Simulation summary

A nanosheet of orthorhombic Cu2SO4 (Fddd) (3 layers) was studied in r2SCAN+D4, where its theoretical band gap equals 1.8 eV.
cubic Ge3N4 (I-43d) was studied in mBJ, where its theoretical widest DOS gap near the Fermi level EF equals 3.049 eV and its theoretical energy of the lowest unoccupied state relative to the highest occupied state equals 3.049 eV.
The (10-11) facet of rhombohedral In2S3 (R-3c) (11.0 Å film) was studied in DFT (PBE), where its E_vac − E_CBM equals 5.4 eV.
Within HSE06@PBE, a Se substitutional on Cl (Se_Cl) (9-fold site) in orthorhombic SrBaF2Cl2 (Imma) (1 in 8) is found to have a theoretical widest DOS gap near the Fermi level EF of 3.842 eV, a theoretical energy of the lowest unoccupied state relative to the highest occupied state of 1.556 eV, a M_tot per cell of 1 μB and a maximum local spin moment of 0.350 μB.